Simulation summary

Compound & Symmetry & System & Method & Formation energy [eV] \\
\hline
Hf$_{3}$Zr$_{2}$CN$_{4}$ & No. 160 & neutral vacant Zr site (VZr) (site 1 of 2), 30-atom cell, from the pure elements & MACE-MPA-0 (machine-learned potential) & 2.53 \\